SevenNet-l3i5 (machine-learned potential) predicts that ZrMoN₂ (P-3m1) has a lowest optical phonon at the zone centre (negative if imaginary) of 83.20 cm⁻¹.